Computed values

| Formula | Symmetry | Method | Energy relative to the composition-weighted average of Rb2ZrClI3Br2 and K2ZrClI3Br2 in their Cm forms [meV/atom] |
|---|---|---|---|
| ZrRbKClI3Br2 | P1, no. 1 | LDA | 0.331 |